Simulation summary

Within r2SCAN, oxygen interstitial impurity at the Σ3 (111)[1-10] symmetric tilt grain boundary of CsCl-type RuAl (most stable interstitial site, solute coverage of 1 atom per 0.62 nm²) (remark: not checked against measurements) is found to have a ΔE_seg (bulk interstitial reference in RuAl, negative = segregation favored) of -0.62 eV.